Calculated properties

- NaLiZrSe3 in P21/m, No. 11: HSE calculated minimum direct band gap 1.93 eV, calculated Eg^SOC 1.80 eV
- BaBiPtO6 in P312, No. 149: r²SCAN average volume per atom 16.5 A^3/atom